DFT results

Crystal  Space group  Case  Functional  Remark  Result  observed
orthorhombic Al2Ga2PSb3  Amm2, #38  neutral native phosphorus interstitial, 32-atom cell  PBEsol  -  largest atomic shift in the host crystal 1.517 Å  -
orthorhombic IrPtSi2  Pmn21, #31  -  PBE  doubtful: the average over energy may be far from the value at the Fermi level itself, and can even change the other way  N(E) within ~0.4 eV of EF 0.154 states/eV per atom  -
alpha-quartz SiO2  P3121  (0001) surface, 9.1 Å film  HSE06+D3(BJ)  -  EA 4.23 eV  SiO2 (phase not stated): electron affinity 0.9 eV
NiCu3Al4  P4/mmm  In substituting for Al (14-fold site), 12.5% In  PBEsol  -  unit-cell edge length a 2.996 Å; unit cell dimension c 11.61 Å; average of the 14 shortest interatomic distances from the doping site 2.797 Å; relative change in volume per atom 3.705 %  -
monoclinic Si3Ge(010) surface  Cc, #9  6.7 Å film, hydrogen-capped  PBEsol  -  distance between the slab's top and bottom atomic planes, not counting H 4.588 Å; minimum pair distance r_min (H atoms omitted) 2.311 Å  -
orthorhombic Mg3CdH6F2  Amm2, #38  -  GLLB-SC  -  orientationally averaged effective hole mass (harmonic average) 1.161 m_0  -
Pd3PtS4  Fmmm  -  PET-OMat-S (machine-learned potential)  -  bulk elastic modulus 99 GPa  -
orthorhombic Rb2S3 (rubidium trisulfide)  Cmc21, #36  (100) slab, 7.4 Å film  PBE  -  ionization potential (IP) 4.42 eV  -
trigonal Hf2ZrSe3Te3  P3m1, #156  neutral zirconium vacancy defect, 36-atom cell  LDA  -  N(E) within ~0.4 eV of EF 0.287 states/eV per atom  -
monoclinic GaAl2PAs2  Cm, #8  selenium substituting for phosphorus, 1 in 6  r2SCAN  doubtful  substitutional energy 0.83 eV  -
Sc3AlN4  R-3m  (11-20) surface, 6.2 Å film  PBEsol  -  surface energy per unit area 2.64 J/m^2  -
hexagonal BaNbO3  P63/mmc, #194  neutral hydrogen interstitial, 30-atom cell  LDA  -  N(E) within ~0.4 eV of EF 0.217 states/eV per atom  -